DFT results

r2SCAN run on CuNi2Sc3 in No. 164 finished: volume = 16.0 Å³ per atom
GW (G0W0 from HSE06) run on AlAsPTl in No. 25, cell parameters taken from InAlPAs finished: computed band gap = 1.03 eV
r2SCAN run on RbIn2GaI4 in P2/m finished: bulk modulus = 15 GPa
r2SCAN run on C5HfNbTa2Zr in No. 44 finished: longest distance from Ta to its first shell of neighbours = 2.272 Å
optB88-vdW run on C6H18BGaO in P21/c (remark: doubtful: the cell isn't fully relaxed) finished: mean electron mass = 0.88 electron masses
PBEsol run on Hg2Se3TeZn2 in No. 5, cell parameters taken from Cd2Zn2Se3Te finished: computed band gap = 0.00 eV
LDA run on BrClH2O2PbSr in No. 156, +0.8% [11-20] uniaxial strain finished: mean electron mass = 0.44 electron masses
r2SCAN run on FeLa2Rh4Sb3 in No. 115, cell parameters taken from La2Rh4FeAs3 finished: transverse speed of sound in a polycrystal = 2.468 km/s, elastic Debye temperature = 314.9 K
SOGGA11 run on titanium phosphide in No. 109 finished: net moment = 0.22 μB per atom
PBEsol run on Mg5S2Te4Zn in No. 8 finished: computed band gap = 1.69 eV
r2SCAN run on tetragonal cesium superoxide, +1.2% equibiaxial strain in (001) finished: mean Fermi velocity = 0.914 10⁵ m/s, energy relative to the unstrained cell = 0.649 meV/atom, mean in-plane stress, positive in tension = 0.627 GPa
GW (G0W0 from r2SCAN) run on Pb4CdS3Se2 in I4/mmm, -1.2% uniaxial strain along [001] finished: computed band gap = 0.97 eV